DFT results

formula & space group & case & theory & surface energy [J/m2] \\
\hline
orthorhombic SnZn2O4 & No. 65 & (110) slab, 4.8 Å film & DFT-HSE06 & 0.4 \\